| Formula | Space group | System | Theory | Computed smallest direct gap [eV] |
|---|---|---|---|---|
| trigonal TiSi3C4 | P3m1 | - | DFT (LDA) | 1.047 |
| orthorhombic ordered Zr0.75Hf0.25O2 | Amm2 | ε_[100] = -3%, uniaxial | HSE06@PBE | 6.163 |